rhombohedral Co<sub>3</sub>Sn<sub>2</sub>S<sub>2</sub> [R-3m], V<sub>Co</sub><sup>×</sup> center, 28-atom cell by WC => total magnetic moment per cell 0.962 Bohr magnetons, largest local magnetic moment (spin contribution) 0.168 Bohr magnetons
trigonal In<sub>2</sub>AlSb<sub>2</sub>As [P3m1], Cd<sub>In</sub> center (next to 3 As and 1 Sb), 25% Cd by LDA (remark: doubtful) => total magnetic moment per cell 0.000 Bohr magnetons, largest local magnetic moment (spin contribution) 0.000 Bohr magnetons